Computed values

crystal & method & remark & result \\
\hline
Hf$_2$N$_2$S(0001) [P$\bar{3}$m1] deposited on InSe(0001) [R3m] & r2SCAN+rVV10 & - & separation work 0.282 J m⁻²; shortest nearest-neighbor distance across the interface 3.35 Å; interface dipole 0.0369 eV \\
Sb(0001) on TaN-ended TaN(11−21) (ε-TaN structure) & r2SCAN+rVV10 & - & ideal work of separation (W$_{sep}$) 1.38 J m⁻²; work of adhesion (capped at twice the metal surface energy) 0.601 J m⁻²; contact angle θ 0 degrees; equilibrium interfacial distance d$_0$ 2.39 Å \\
ZnTe/AlAs$_{0.3125}$Sb$_{0.6875}$ heterojunction, (110) orientation, at the in-plane lattice constant of InAs & HSE06+SOC & this method failed a lab check: barrier for electrons & band offset CBM(AlAs$_{0.3125}$Sb$_{0.6875}$) − CBM(ZnTe) -0.197 eV \\
Au(100) [Fm$\bar{3}$m] deposited on AgAuF$_4$(101) [I4/mcm] & r2SCAN+rVV10 & - & shortest nearest-neighbor distance across the interface 2.18 Å; interface dipole -2.07 eV \\
Ta(100)/single-layer PtSe$_2$ junction & r2SCAN+rVV10 with HSE06 band edges & the sheet didn't stay whole; this method failed a lab check: a barrier's change between two contacts, against spectra & electron injection barrier 1.60 eV; hole injection barrier 0.137 eV \\
I4/mmm Ba2ZnN2(110) on I-42d CuGaSe2(101) & r2SCAN+rVV10 with HSE06 band edges & - & band offset VBM(Ba$_2$ZnN$_2$) − VBM(CuGaSe$_2$) -0.386 eV; band offset CBM(Ba$_2$ZnN$_2$) − CBM(CuGaSe$_2$) -0.566 eV \\
V$_2$B$_3$(010) [Cmcm] deposited on Ta$_2$AlC(0001) [P6$_3$/mmc], coincidence cell 2 & r2SCAN+rVV10 & - & separation work 5.20 J m⁻²; shortest nearest-neighbor distance across the interface 2.53 Å; work function of V$_2$B$_3$ minus that of Ta$_2$AlC -1.12 eV \\
P6/mmm YCu5(10-10) on I-42m Ag2BaGeS4(110) & r2SCAN+rVV10 with HSE06 band edges & this method failed a lab check: a barrier's change between two metals on one substrate & electron injection barrier 0.0149 eV; hole injection barrier 1.61 eV \\
NiSi$_2$(110) [Fm$\bar{3}$m] deposited on CaBr$_2$(110) [Pnnm] & r2SCAN+rVV10 & - & shortest nearest-neighbor distance across the interface 2.66 Å; interface dipole 0.202 eV \\
LaOCl(001) [P4/nmm] deposited on SnO$_2$(110) [P4$_2$/mnm] & r2SCAN+rVV10 & - & separation work 0.549 J m⁻²; shortest nearest-neighbor distance across the interface 2.63 Å; interface dipole -0.770 eV \\
I4/mcm Zr2Si(101) on Fm-3m ScB12(100) & r2SCAN+rVV10 & - & separation work 4.01 J m⁻²; shortest nearest-neighbor distance across the interface 2.03 Å; work function of Zr$_2$Si minus that of ScB$_{12}$ -1.74 eV \\
Cu$_2$ZnSiTe$_4$(110) [I$\bar{4}$2m]/CaZrO$_3$(001) [Pnma] heterointerface & r2SCAN+rVV10 with HSE06 band edges & - & band offset VBM(Cu$_2$ZnSiTe$_4$) − VBM(CaZrO$_3$) 2.70 eV; band offset CBM(Cu$_2$ZnSiTe$_4$) − CBM(CaZrO$_3$) -2.05 eV \\